Formula & Symmetry & System & Functional & Remark & E$_{f}$ [eV atom⁻¹] \\
\hline
MoV$_{2}$S$_{6}$ & C2/m, #12 & - & vdW-DF2 & doubtful: it includes the strain energy of another functional's geometry & -0.9 \\
Na$_{6}$H$_{2}$ClF$_{3}$ & Cm, #8 & - & DFT (r2SCAN) & - & -1.9 \\
Rh$_{8}$Ti & I4/mmm, #139 & - & MS-PBEl & doubtful: it includes the strain energy of another functional's geometry & -0.3 \\
CaHgBr2 & R-3m & - & DFT-PBEsol & - & -1.5 \\
In$_{3}$Zn$_{2}$ & P4/mbm, #127 & - & r²SCAN+SOC & doubtful: it includes the strain energy of another functional's geometry & 0.1 \\
TiHfS$_{2}$Se$_{2}$ & Pm, #6 & nanosheet, 1 ML & rev-vdW-DF2 & - & -1.3 \\
Zr4Pd2BiSb5 & I-42m & - & PET-OMat-S (machine-learned potential) & - & -0.5 \\
AuPt$_{4}$ & I4/m, #87 & - & r²SCAN+SOC & doubtful: it includes the strain energy of another functional's geometry & 0.0 \\
Al$_{3}$CuCo$_{2}$ & P4/mmm, #123 & - & MS1 & doubtful: it includes the strain energy of another functional's geometry & -0.5 \\
TiZr$_{3}$As$_{4}$ & P3m1, #156 & - & r²SCAN+SOC & doubtful: it includes the strain energy of another functional's geometry & -1.3 \\
Ga$_{3}$In$_{3}$STe$_{5}$ & Cm, #8 & - & r²SCAN+D3(BJ) & - & -0.5 \\
GaAl$_{4}$N$_{3}$As$_{2}$ & P1, #1 & - & MS-PBEl & - & -0.6 \\
Ga$_{3}$AlSe$_{6}$ & Cm, #8 & - & hybrid DFT (HSE06) & - & -0.8 \\
Rh$_{8}$RuOs & P2/m, #10 & - & TM & - & 0.0 \\
La2Ag4AlCdIn2 & P4mm & - & DFT-PBEsol & - & -0.3 \\
Hf$_{2}$Se$_{3}$ & R$\bar{3}$, #148 & - & DFT (LDA) & doubtful: it includes the strain energy of another functional's geometry & -1.3 \\
Cd3Zn2Se3S2 & Cm & - & hybrid DFT (HSE06) & - & -0.8 \\
MnSb$_{2}$ & Pa$\bar{3}$, #205 & - & BEEF-vdW & doubtful: it includes the strain energy of another functional's geometry & 0.1 \\
ZnPd$_{4}$Sr$_{2}$Si$_{3}$ & P$\bar{4}$m2, #115 & - & vdW-DF3-opt2 & doubtful: it includes the strain energy of another functional's geometry & -0.7 \\
Cu3Au-type InPt$_{3}$ & - & - & DFT-PBEsol & - & -0.4 \\
Al$_{5}$NiLa$_{3}$ & P$\bar{6}$2m, #189 & - & PET-OMat-S (machine-learned potential) & - & -0.5 \\
AuPtTi & I4mm, #107 & - & r²SCAN+SOC & doubtful: it includes the strain energy of another functional's geometry & -0.8 \\
Ca3GeN3 & R-3 & - & DFT (r2SCAN) & - & -1.0 \\
W3S4Te2 & Cm & sheet, 1 layer & SevenNet-0+D3(BJ) (machine-learned potential) & - & -0.6 \\